Task: estimate the r²SCAN+rVV10 result for a surface Cu atom (bonded to 9 Cu, and to 2 Co of the adsorbate; level with the adsorbate-free surface's top heavy atom) beside the adsorbed product of the step CCTBA → CO* + C11H10Co2O5* (CCTBA dissociates at its Co-C bond) on bare Cu(111) slab (θ = 1.14 nm⁻²) (remark: the product may have lower forms).
Answer: minimum Cu–Cu bond length 2.46 Å, longest Cu–Cu bond length 2.55 Å, shortest Cu–Co bond length to the adsorbate 2.48 Å and maximum Cu–Co bond distance to the adsorbate 2.73 Å